Computed values

Al3 N7 Y4 [#160] / PET-OMAD-S (machine-learned potential) (remark: without LO-TO splitting) / top zone-centre optical mode: 663 cm^-1
Al1 Hf2 Mg1 Ni4 [#164], +0.5% biaxial strain parallel to (10-10) / MACE-MPA-0 (machine-learned potential) / ΔE vs. the undeformed cell: 0.612 meV per atom / mean in-plane stress σ_∥ (positive = tensile): 1.312 GPa
Co1 Cr1 Mn14 [#123], pressure: 8 GPa / DFT-PBEsol / volume per atom: 10 Å^3/atom
C14H18Br2At2N2 [#2], pressure: 4.5 GPa / r2SCAN+rVV10 / volume per atom: 10 Å^3/atom